hexagonal Cs1 Ge3 O9 Ta1 in P-6c2, no. 188
functional: DFT-r2SCAN
electrons per atom (filled shells, Cs 5p): 6.0
band centre from the valence band top (filled shells, Cs 5p): -5.45 eV
electrons per atom (filled shells, Ge 4s): 0.5
band centre from the valence band top (filled shells, Ge 4s): -7.46 eV
electrons per atom (filled shells, Ge 4p): 0.9
band centre from the valence band top (filled shells, Ge 4p): -4.14 eV

tetragonal Bi2 Ca4 S1 in I4/mmm, no. 139
functional: r²SCAN+rVV10
electrons per atom (filled shells, Bi 6s): 1.8
band centre from the valence band top (filled shells, Bi 6s): -10.04 eV
electrons per atom (filled shells, Bi 6p): 4.9
band centre from the valence band top (filled shells, Bi 6p): -1.47 eV
electrons per atom (filled shells, S 3p): 5.4
band centre from the valence band top (filled shells, S 3p): -4.39 eV